When hcp Zn in P63/mmc is calculated with LDA, the near-Fermi-level density of states (DOS, window half-width ≈ 0.2 eV) is 0.182 states/eV per atom.

We ran vdW-DF on molybdenum phosphide in P6̄m2, No. 187 ((101̄0) in-plane biaxial strain of +4.5%, no out-of-plane cell relaxation) and found that its near-Fermi-level density of states (DOS, window half-width ≈ 0.2 eV) is 0.493 states/eV per atom, its Fermi-surface average of v_F is 5.080 10⁵ m/s, its orientationally averaged unscreened plasma frequency is 4.721 eV, its ρ × λ (directional average) is 12.39 10⁻¹⁶ Ω m², its energy relative to the unstrained structure is 85.65 meV atom⁻¹ and its mean in-plane stress (negative in compression) is 17.90 GPa.

We ran LDA on IrO2 in P42/mnm (-1.2% biaxial strain in the (001) plane) and found that its near-Fermi-level density of states (DOS, window half-width ≈ 0.2 eV) is 0.452 states/eV per atom.

We ran PBE on RuCoAl2 in P4/mmm and found that its near-Fermi-level density of states (DOS, window half-width ≈ 0.2 eV) is 0.585 states/eV per atom, its Fermi-surface average of v_F is 3.769 10⁵ m/s, its G_VRH is 108.4 GPa, its Hill-averaged Young's modulus is 272.8 GPa, its elastic modulus C11 is 296.3 GPa and its elastic modulus C12 is 125.6 GPa.